First-principles data

## Zn3Ag3Mg [P6_3/m, no. 176]
r2SCAN meta-GGA results
shear modulus G: 25.5 GPa
modulus of elasticity: 70.1 GPa
Poisson ratio (ν): 0.37
ρ: 8.09 g cm⁻³
B: 92.2 GPa
universal anisotropy index A^U: 0.37